With HSE06-D3(BJ)//r2SCAN+rVV10, we obtain for the reaction O-SiMe(OMe)2* + O3 → O-Si(OMe)2(OOOMe)* (oxidant's insertion; following O-H* + SiMe(OMe)3 → O-SiMe(OMe)2* + MeOH; the grafted Si is bonded to one O of the surface) on OH-terminated α-cristobalite SiO2(101), 4.9 single SiOH/nm² (cell cross-section 1.63 nm² parallel to the surface) (remark: not checked against measurements) a precursor-state adsorption energy before reaction (negative = bound) of -0.22 eV.